{"compound": "amorphous mixed oxide of indium, gallium and zinc in the atomic proportions 1:2:1", "system": "O atom (of a hydroxyl; neighbours In at 2.17 Å (which has 5 O), In at 2.26 Å (6 O), Zn at 2.26 Å (5 O); H at 0.971 Å; 0.97 Å from the defect) at interstitial H (charge +1; as a hydroxyl; nearest metals In at 2.6 Å, Zn at 2.7 Å, In at 2.8 Å, Zn at 2.9 Å and In at 3.0 Å)", "method": "LAK with a full core hole on r2SCAN geometries", "remark": "such values missed their lab check; a learned potential made the glass", "O K-edge XANES onset shift (same atom, with defect minus without) [eV]": 2.04, "defect-induced shift of the same atom's O K-edge absorption centroid [eV]": 0.73}
{"compound": "amorphous oxide of In and Zn in the atomic ratio 5:1", "system": "O atom (neighbours Zn at 1.99 Å (which has 4 O), In at 2.10 Å (5 O), In at 2.20 Å (5 O), In at 2.38 Å (5 O); 3.97 Å from the defect) at an O vacancy (charge +2; the missing O was bonded to 4 In; nearest metals In at 2.2 Å, In at 2.2 Å, In at 2.4 Å, In at 2.4 Å and In at 3.0 Å)", "method": "r2SCAN with half a core hole", "remark": "such values missed their lab check; a learned potential made the glass", "O K-edge XANES onset shift (same atom, with defect minus without) [eV]": -0.01, "defect-induced shift of the same atom's O K-edge absorption centroid [eV]": -0.11}
{"compound": "amorphous Ga-Zn oxide (Ga:Zn = 5:1)", "system": "O atom (neighbours Ga at 1.86 Å (which has 4 O), Ga at 1.89 Å (4 O), Zn at 1.99 Å (4 O); 2.47 Å from the defect) at an O vacancy (charge +2; the missing O was bonded to 2 Ga and 1 Zn; nearest metals Zn at 2.1 Å, Ga at 2.4 Å, Ga at 2.6 Å, Ga at 2.9 Å and Ga at 3.2 Å)", "method": "r2SCAN with half a core hole", "remark": "such values missed their lab check; a learned potential made the glass", "O K-edge XANES onset shift (same atom, with defect minus without) [eV]": -0.10, "defect-induced shift of the same atom's O K-edge absorption centroid [eV]": -0.40}
{"compound": "low-density non-crystalline InGaZnO4 (mass density 4.75 g/cm³)", "system": "O atom (neighbours Ga at 1.82 Å (which has 4 O), Ga at 1.85 Å (4 O), In at 2.15 Å (5 O); 3.75 Å from the defect) at an O vacancy (charge +2; the missing O was bonded to 1 In, 1 Ga and 2 Zn; nearest metals Zn at 1.9 Å, Ga at 2.2 Å, In at 2.6 Å, Zn at 2.7 Å and Zn at 3.0 Å)", "method": "LAK with a full core hole on r2SCAN geometries", "remark": "such values missed their lab check; a learned potential made the glass; includes a lasting rearrangement of the glass", "O K-edge XANES onset shift (same atom, with defect minus without) [eV]": -0.64, "defect-induced shift of the same atom's O K-edge absorption centroid [eV]": 0.40}
{"compound": "amorphous In-Ga oxide (In:Ga = 2:1)", "system": "O atom (of a hydroxyl; neighbours In at 2.19 Å (which has 6 O), In at 2.23 Å (6 O), In at 2.40 Å (5 O); H at 0.980 Å; 0.98 Å from the defect) at interstitial H (charge +1; as a hydroxyl; nearest metals In at 2.6 Å, In at 2.6 Å, In at 2.9 Å, In at 3.2 Å and Ga at 3.4 Å)", "method": "r2SCAN with half a core hole", "remark": "such values missed their lab check; a learned potential made the glass", "O K-edge XANES onset shift (same atom, with defect minus without) [eV]": 1.88, "defect-induced shift of the same atom's O K-edge absorption centroid [eV]": 0.89}
{"compound": "amorphous oxide of In and Zn in the atomic ratio 1:2", "system": "O atom (neighbours Zn at 1.99 Å (which has 4 O), Zn at 2.01 Å (4 O), Zn at 2.01 Å (4 O), In at 2.08 Å (4 O); 2.63 Å from the defect) at an O vacancy (charge 0; the missing O was bonded to 2 In and 1 Zn; nearest metals In at 1.6 Å, Zn at 1.6 Å, In at 2.1 Å, Zn at 2.9 Å and Zn at 3.2 Å)", "method": "LAK with a full core hole on r2SCAN geometries", "remark": "such values missed their lab check; a learned potential made the glass", "O K-edge XANES onset shift (same atom, with defect minus without) [eV]": -0.75, "defect-induced shift of the same atom's O K-edge absorption centroid [eV]": -0.18}
{"compound": "amorphous oxide of In and Ga in the atomic ratio 1:2", "system": "O atom (of a hydroxyl; neighbours In at 2.22 Å (which has 6 O), In at 2.24 Å (7 O), In at 2.35 Å (6 O); H at 0.984 Å; 0.98 Å from the defect) at interstitial H (charge +1; as a hydroxyl; nearest metals Ga at 2.4 Å, In at 2.6 Å, In at 2.7 Å, In at 2.9 Å and Ga at 3.1 Å)", "method": "r2SCAN with half a core hole", "remark": "such values missed their lab check; a learned potential made the glass", "O K-edge XANES onset shift (same atom, with defect minus without) [eV]": 1.68, "defect-induced shift of the same atom's O K-edge absorption centroid [eV]": 1.37}
{"compound": "amorphous In-Ga-Zn oxide (In:Ga:Zn = 1:4:1)", "system": "O atom (neighbours Ga at 1.86 Å (which has 4 O), Ga at 1.90 Å (4 O), Ga at 2.03 Å (5 O); 2.52 Å from the defect) at an O vacancy (charge +2; the missing O was bonded to 1 In and 2 Ga; nearest metals Ga at 2.6 Å, In at 2.6 Å, Ga at 2.8 Å, Ga at 3.0 Å and Ga at 3.2 Å)", "method": "r2SCAN with half a core hole", "remark": "such values missed their lab check; a learned potential made the glass", "O K-edge XANES onset shift (same atom, with defect minus without) [eV]": 0.32, "defect-induced shift of the same atom's O K-edge absorption centroid [eV]": -0.20}
{"compound": "amorphous mixed oxide of indium, gallium and zinc in the atomic proportions 4:1:1", "system": "O atom (of a hydroxyl; neighbours In at 2.09 Å (which has 5 O), In at 2.28 Å (6 O), In at 2.41 Å (6 O); H at 0.972 Å; 0.97 Å from the defect) at interstitial H (charge +1; as a hydroxyl; nearest metals In at 2.5 Å, In at 2.5 Å, In at 2.8 Å, In at 3.0 Å and In at 3.3 Å)", "method": "r2SCAN with half a core hole", "remark": "such values missed their lab check; a learned potential made the glass", "O K-edge XANES onset shift (same atom, with defect minus without) [eV]": 2.35, "defect-induced shift of the same atom's O K-edge absorption centroid [eV]": 1.26}
{"compound": "amorphous In-Ga-Zn oxide (In:Ga:Zn = 1:3:6)", "system": "O atom (neighbours Zn at 1.98 Å (which has 4 O), Zn at 1.99 Å (4 O), Zn at 2.01 Å (4 O), In at 2.18 Å (3 O); 1.54 Å from the defect) at an O vacancy (charge 0; the missing O was bonded to 1 In, 1 Ga and 2 Zn; nearest metals In at 1.6 Å, Ga at 1.9 Å, Zn at 2.1 Å, Zn at 2.1 Å and Zn at 3.5 Å)", "method": "r2SCAN with half a core hole", "remark": "such values missed their lab check; a learned potential made the glass", "O K-edge XANES onset shift (same atom, with defect minus without) [eV]": -0.13, "defect-induced shift of the same atom's O K-edge absorption centroid [eV]": -0.20}
{"compound": "amorphous In-Ga-Zn oxide (In:Ga:Zn = 2:1:3)", "system": "O atom (of a hydroxyl; neighbours Zn at 2.02 Å (which has 5 O), In at 2.17 Å (6 O), Zn at 2.18 Å (5 O); H at 0.981 Å; 0.98 Å from the defect) at interstitial H (charge +1; as a hydroxyl; nearest metals Zn at 2.4 Å, Ga at 2.4 Å, In at 2.4 Å, Zn at 2.6 Å and In at 2.7 Å)", "method": "r2SCAN with a full core hole", "remark": "such values missed their lab check; a learned potential made the glass; includes a lasting rearrangement of the glass", "O K-edge XANES onset shift (same atom, with defect minus without) [eV]": 2.15, "defect-induced shift of the same atom's O K-edge absorption centroid [eV]": 0.98}
{"compound": "amorphous oxide of Ga and Zn in the atomic ratio 1:1", "system": "O atom (of a hydroxyl; neighbours Ga at 1.86 Å (which has 4 O), Zn at 1.97 Å (4 O); H at 0.986 Å; 0.99 Å from the defect) at interstitial H (charge +1; as a hydroxyl; nearest metals Ga at 2.4 Å, Zn at 2.4 Å, Ga at 2.7 Å, Ga at 2.7 Å and Zn at 2.9 Å)", "method": "r2SCAN with a full core hole", "remark": "such values missed their lab check; a learned potential made the glass; includes a lasting rearrangement of the glass", "O K-edge XANES onset shift (same atom, with defect minus without) [eV]": 1.70, "defect-induced shift of the same atom's O K-edge absorption centroid [eV]": 0.94}
{"compound": "amorphous In-Zn oxide (In:Zn = 1:5)", "system": "O atom (neighbours Zn at 2.00 Å (which has 4 O), Zn at 2.00 Å (3 O), Zn at 2.14 Å (4 O), In at 2.22 Å (6 O); 3.25 Å from the defect) at an O vacancy (charge 0; the missing O was bonded to 4 Zn; nearest metals Zn at 1.6 Å, Zn at 1.8 Å, Zn at 1.8 Å, Zn at 2.2 Å and Zn at 2.7 Å)", "method": "LAK with a full core hole on r2SCAN geometries", "remark": "such values missed their lab check; a learned potential made the glass; it may ionize in a larger cell", "O K-edge XANES onset shift (same atom, with defect minus without) [eV]": -0.08, "defect-induced shift of the same atom's O K-edge absorption centroid [eV]": 0.11}
{"compound": "amorphous oxide of In and Ga in the atomic ratio 3:1", "system": "O atom (neighbours Ga at 1.92 Å (which has 4 O), Ga at 2.00 Å (5 O), In at 2.32 Å (6 O), In at 2.34 Å (6 O); 2.5 Å from the defect) at an O vacancy (charge +2; the missing O was bonded to 3 In and 1 Ga; nearest metals In at 2.0 Å, In at 2.0 Å, Ga at 2.2 Å, In at 2.6 Å and Ga at 3.7 Å)", "method": "r2SCAN with half a core hole", "remark": "such values missed their lab check; a learned potential made the glass", "O K-edge XANES onset shift (same atom, with defect minus without) [eV]": -0.02, "defect-induced shift of the same atom's O K-edge absorption centroid [eV]": 0.02}